Calculated properties

Calculations on hexagonal Au1 C1 V2 (No. 194) with r²SCAN yield a volume of 12.4 Å³/atom.
Calculations on trigonal Cs1 F6 Li1 Rh1 (No. 149) with r2SCAN shifted to the HSE06 gap yield a theoretical onset above band gap of 0.03 eV, an onset of direct absorption at 10 per μm of 5.17 eV, a direct absorption at 589 nm of 0.00 per μm and an efficiency of an ideal solar cell 0.5 μm thick by direct absorption of 5.0 %.